Calculated properties

AuCu<sub>3</sub>Li<sub>4</sub> [P4/mmm] was studied in DFT-r2SCAN, where its ΔE<sub>f</sub> equals -0.11 eV/atom.
Within DFT-PBEsol, FeB<sub>2</sub> [R-3m] is found to have a ΔE<sub>f</sub> of -0.25 eV/atom.
Within vdW-DF-cx, B2 RhAl [Pm-3m] (uniaxial [110] strain of +2%) is found to have a lowest zone-center optical phonon frequency (negative if imaginary) of 272.7 1/cm.
Within DFT-r2SCAN, chalcopyrite CuBSe2 [I-42d] is found to have a lowest zone-center optical phonon frequency (negative if imaginary) of 77.63 1/cm, an average lattice thermal conductivity at 300 K of 7.561 W m-1 K-1, a lattice thermal conductivity κ<sub>⊥</sub> (normal to c) at 300 K of 7.138 W m-1 K-1, a c-axis component of the lattice thermal conductivity tensor at 300 K of 8.409 W m-1 K-1 and a directionally averaged lattice thermal conductivity at 300 K without isotope scattering of 7.813 W m-1 K-1.
GaAlNP [P3m1] (uniaxial [0001] strain of +3%) was studied in DFT-r2SCAN (remark: without LO-TO splitting), where its highest-frequency Γ mode without LO–TO splitting equals 643 1/cm.
HfTiN<sub>2</sub> [I4<sub>1</sub>/amd] was studied in r²SCAN+rVV10, where its ΔE<sub>f</sub> equals -1.98 eV/atom.
Within DFT-HSE06, VGeO<sub>4</sub> [I-4] (uniaxial [001] strain of -3%) (remark: without LO-TO splitting) is found to have a highest-frequency Γ mode without LO–TO splitting of 967 1/cm.
Sc<sub>3</sub>Bi<sub>2</sub>Se [Immm] was studied in DFT-HSE06, where its density of states within about 0.2 eV of the Fermi energy equals 0.329 states/eV per atom.